Simulation summary

We ran HSE06 ΔSCF on r2SCAN+rVV10 geometries on a Zr atom (in C6H20HfN3O3Zr; bonded to 3 O, and to 2 O of the surface) of the adsorbed product of the step Zr-O-H* + Hf(NMe2)4 → Zr-O-Hf(NMe2)3* + HNMe2 (earlier: ZrCl4 binds at O-H and loses Cl as HCl, then H2O replaces the grafted group's Cl with OH, releasing HCl (three times)) on α-cristobalite SiO₂(101) slab with single (Q3) silanols at a coverage of 4.9 nm⁻² (coverage 0.61 per nm²) (remark: its lab check passed, but had no case like this; its calibration, in a metal, may not carry over; the product may have lower forms; less sure, as electrons probably drifted into a level that the hole pulls down; less sure for a transition metal in a compound) and found that its zirconium 3d5/2 ionisation energy referred to the adsorbate-free surface's vacuum level after calibration against a single measured line is 187.86 eV.

We ran HSE06 ΔSCF on r2SCAN+rVV10 geometries on a surface Zr atom (bonded to 6 O, and to O of the adsorbate; 1.8 Å below the adsorbate-free surface's top heavy atom) beside reacted H2O2 (split into HO2 (on Zr) and H (on O)) on hydroxylated (-111) surface of monoclinic ZrO₂ with 4.5 bridging OH groups per nm² (coverage 0.75 per nm²) (remark: its lab check passed, but had no case like this; its calibration, in a metal, may not carry over; other products may be lower; less sure for a transition metal in a compound) and found that its zirconium 3d5/2 ionisation energy referred to the adsorbate-free surface's vacuum level after calibration against a single measured line is 186.13 eV.